Simulation summary

Compound  System  Method  Remark  Nuclear quadrupole coupling constant C_Q of ¹⁷O [MHz]  Quadrupolar asymmetry parameter ηQ
amorphous InGaZnO4 with a low mass density of 5.53 g cm⁻³  O atom (of a hydroxyl; neighbours Zn at 1.97 Å (which has 4 O), Ga at 2.21 Å (5 O), In at 2.25 Å (6 O); H at 0.968 Å; 0.97 Å from the defect) at interstitial H (charge +1; as a hydroxyl; nearest metals Zn at 2.5 Å, Ga at 2.7 Å, In at 2.8 Å, Zn at 2.9 Å and Zn at 3.0 Å)  LAK on r²SCAN geometries  such values missed their lab check; a learned potential made the glass  -6.96  0.27